ErPSe4 in I41/amd; MACE-MPA-0 (machine-learned potential) (remark: doubtful: it relaxed to a cell whose proportions differ from the given one's by over 8%); atomic volume 30.0 Å^3/atom
NaSr2Fe2N3 in Cc, No. 9; PET-OMat-S (machine-learned potential) (remark: without LO-TO splitting); top zone-centre optical mode 641 cm⁻¹
FeN3O3Br in P6_3mc, No. 186; r2SCAN+rVV10; calculated energy band gap 1.56 eV
Zn3P2O8 in P-1, -1.5% uniaxial strain along [010]; N12; conduction-band effective mass 0.46 m0
VTl2F4 in I4/mmm, No. 139, -3% isotropic strain within the (110) plane; HSE06; max. atomic spin moment m_s 2.690 μ_B
Cr3GaTiSe8 in R3m, No. 160, up-up-down magnetic order; PBEsol; max. atomic spin moment m_s 2.721 μ_B; ΔE relative to the FM-initialised state 24.07 meV per Cr atom
Sc2AuS in Cmcm; r²SCAN; atomic volume 19.3 Å^3/atom
ScAgZnAl in F-43m, No. 216; r2SCAN+rVV10; atomic volume 16.7 Å^3/atom